DFT results

monoclinic BiSeI (space group P21/m) was studied in LAK, where its mean electron effective mass equals 0.27 electron masses.

tetragonal GaNaGeSe4 (space group I-4) was studied in MACE-MPA-0 (machine-learned potential), where its elastic constant C44 equals 17.48 GPa, its Poisson's ratio (Hill average) equals 0.268, its longitudinal speed of sound in a polycrystal equals 2.990 km/s, its transverse speed of sound in a polycrystal equals 1.684 km/s and its elastic Debye temperature equals 184.6 K.

tetragonal CuTbAs2 (space group P4/nmm) (under biaxial strain of -0.75% in the (001) plane) was studied in GGA-PBEsol, where its density of states within about 0.2 eV of the Fermi level equals 1.986 states/eV per atom, its spin polarisation near the Fermi level equals -87.59 %, its largest spin moment on one atom equals 5.920 μB, its energy relative to the unstrained cell equals 1.187 meV/atom and its mean in-plane stress, positive in tension equals -1.413 GPa.

Within DFT-LDA, monoclinic C7H3IN4 (space group P21) (at p = 1.5 GPa) (remark: doubtful) is found to have a mean electron effective mass of 5.32 electron masses.